| compound | symmetry | case | method | remark | result |
|---|---|---|---|---|---|
| NiYSiN | P4/nmm, tetragonal | - | DFT (PBEsol) | - | density of states within about 0.2 eV of the Fermi energy 0.356 states/eV per atom; Hill shear modulus 81.29 GPa; isotropic Young's modulus in the Voigt–Reuss–Hill (VRH) scheme 209.3 GPa; elastic stiffness constant C11 214.6 GPa; elastic stiffness constant C12 126.9 GPa; elastic stiffness constant C13 120.6 GPa |
| Sn3RuLa | I4mm, tetragonal | (100) slab, film 4.7 angstroms in thickness | DFT (PBEsol) | doubtful | density of states within about 0.2 eV of the Fermi energy 0.562 states/eV per atom |
| RhCa2N2 | I4/mmm, tetragonal | - | DFT-LDA | - | density of states within about 0.2 eV of the Fermi energy 0.701 states/eV per atom |
| Ga2MoNb2 | P4/mbm, tetragonal | (100) slab, film 13.5 angstroms in thickness | r2SCAN meta-GGA | - | density of states within about 0.2 eV of the Fermi energy 0.589 states/eV per atom |
| Ga5Mg | C2/m, monoclinic | (110) slab, film 11.0 angstroms in thickness | DFT (PBEsol) | doubtful | density of states within about 0.2 eV of the Fermi energy 0.369 states/eV per atom |
| Cr2MoW3 | P4/mmm, tetragonal | (110) slab, film 8.6 angstroms in thickness | HSE12+SOC | - | density of states within about 0.2 eV of the Fermi energy 0.488 states/eV per atom |
| Ti2As | Pnma, orthorhombic | (001) slab, film 12.2 angstroms in thickness | HSE06 hybrid DFT | - | density of states within about 0.2 eV of the Fermi energy 0.531 states/eV per atom |
| Zn4Ag | I4/mmm, tetragonal | (001) slab, film 9.6 angstroms in thickness | HSE12 | doubtful | density of states within about 0.2 eV of the Fermi energy 0.305 states/eV per atom |
| CuRbTe3 | C2/c, monoclinic | (001) slab, film 11.5 angstroms in thickness | r2SCAN meta-GGA | - | density of states within about 0.2 eV of the Fermi energy 0.389 states/eV per atom |
| Ti5TaCo4 | P4/mmm | (110) surface, 4.2 Å film | DFT (PBEsol) | - | density of states within about 0.2 eV of the Fermi energy 0.996 states/eV per atom; highest spin moment of any atom 0.000 Bohr magnetons |
| Ru2PtCuAl2 | Cmmm | (100) surface, 8.3 Å film | DFT (PBEsol) | - | density of states within about 0.2 eV of the Fermi energy 1.037 states/eV per atom |
| Ir3Mn | P-6m2, hexagonal | - | DFT-LDA | - | density of states within about 0.2 eV of the Fermi energy 0.861 states/eV per atom; avg. Fermi velocity v_F 4.811 10⁵ m/s |
| Pd7Nb | I4/mmm, tetragonal | (100) slab, film 3.9 angstroms in thickness | HSE06 hybrid DFT | - | density of states within about 0.2 eV of the Fermi energy 0.292 states/eV per atom |
| Ta3GeSi5 | - | film with its surfaces parallel to the (001) planes, film thickness ca. 13 Å, {0001} surface in the underlying hexagonal setting | optB88-vdW | - | density of states within about 0.2 eV of the Fermi energy 0.647 states/eV per atom |
| YGeS | P4/nmm, tetragonal | - | r2SCAN+D3(BJ) | - | density of states within about 0.2 eV of the Fermi energy 0.316 states/eV per atom |
| HfAs | Cmcm | (001) surface, 10.9 Å film | BEEF-vdW | - | density of states within about 0.2 eV of the Fermi energy 0.555 states/eV per atom |
| NiMn3 | I4/mmm, tetragonal | (100) slab, film 3.5 angstroms in thickness | DFT (PBEsol) | doubtful | density of states within about 0.2 eV of the Fermi energy 0.777 states/eV per atom; spin polarisation in the vicinity of the Fermi level -44.47 % |
| Al2Rh2Ca | P4/mbm, tetragonal | (100) slab, film 3.7 angstroms in thickness | WC | - | density of states within about 0.2 eV of the Fermi energy 0.667 states/eV per atom |
| Sn4CuNi2 | R-3m, rhombohedral | (10-11) slab, film 3.6 angstroms in thickness | HSE06 hybrid DFT | - | density of states within about 0.2 eV of the Fermi energy 0.461 states/eV per atom |
| Zr2Hf | P6/mmm, hexagonal | (10-11) slab, film 10.0 angstroms in thickness | LDA (VWN) | - | density of states within about 0.2 eV of the Fermi energy 1.486 states/eV per atom |
| Mo3Ta | C2/m, monoclinic | (100) slab, film 6.3 angstroms in thickness | DFT (PBEsol) | - | density of states within about 0.2 eV of the Fermi energy 1.030 states/eV per atom |
| SrMgZn | P4/nmm | (100) surface, 9.0 Å film | r2SCAN+rVV10+SOC | doubtful | density of states within about 0.2 eV of the Fermi energy 0.725 states/eV per atom |
| iron tetranitride | P-1, triclinic | - | DFT-LDA | - | density of states within about 0.2 eV of the Fermi energy 0.380 states/eV per atom; highest spin moment of any atom 0.104 Bohr magnetons |
| In2Pt4LaCa | P-6m2, hexagonal | (11-20) slab, film 11.5 angstroms in thickness | r2SCAN meta-GGA | - | density of states within about 0.2 eV of the Fermi energy 0.389 states/eV per atom |